Simulation summary

r2SCAN meta-GGA run on Na4Nd3TmS8 (R-3m) finished: energy of formation = -2.09 eV/atom
r2SCAN+rVV10 run on C7H11Cl4N2Sb (C2/c) finished: shear modulus = 4.3 GPa, Young's modulus = 11.6 GPa, Poisson ratio = 0.37, density = 2.10 g/cm³, hydrostatic bulk modulus = 14.1 GPa, universal anisotropy index = 7.9
r2SCAN meta-GGA run on SrNiPdZn (R3m) finished: unscreened plasma energy of free electrons = 4.91 eV, least unscreened plasma energy over polarisations = 3.48 eV, lowest plasmon = 6.27 eV, plasmonic quality −ε1/ε2 at 633 nm = 0.30, sunlight absorbed by an opaque piece = 41 %, daylight through a 10 nm film = 35 %
GW (G₀W₀@r2SCAN) run on tetragonal zircon bismuth vanadate finished: calculated band gap = 4.15 eV
r2SCAN meta-GGA run on Ag₆AuSn (Pmm2) finished: elastic constant (C11) = 155 GPa, elastic constant (C12) = 72.1 GPa, elastic constant (C13) = 74.2 GPa, elastic constant (C22) = 141 GPa, elastic constant (C23) = 90.9 GPa, elastic constant (C33) = 140 GPa
r2SCAN meta-GGA run on Ca₂Pt₄CuAs₃ (P4̄m2) finished: states at the Fermi level per eV per atom of its element (Ca 3d) = 0.26, states at the Fermi level per eV per atom of its element (Pt 5d) = 0.41, states at the Fermi level per eV per atom of its element (Cu 3d) = 0.14, states at the Fermi level per eV per atom of its element (As 4s) = 0.056, states at the Fermi level per eV per atom of its element (As 4p) = 0.41
r2SCAN meta-GGA run on Ag₅Sn (C2) (remark: metallic, and in good metals electrons carry most of the heat) finished: electronic thermal conductivity by Wiedemann Franz at 300 K (PBEsol) = 81 W/(m K), bulk over shear modulus = 4.55, longitudinal sound speed = 3.49 km/s, transverse sound speed = 1.44 km/s, mean sound speed = 1.63 km/s, Debye temperature = 184 K, minimum lattice thermal conductivity = 0.51 W/(m K)
r2SCAN+rVV10 run on Cs₅Cu₃I₂Cl₆ (Cmcm) finished: distance to the next valence band = 0.00 eV